* YMn2Ga4 (101) surface (I4/mmm, tetragonal), 8.0 Å slab: r2SCAN+rVV10 work function 4.6 eV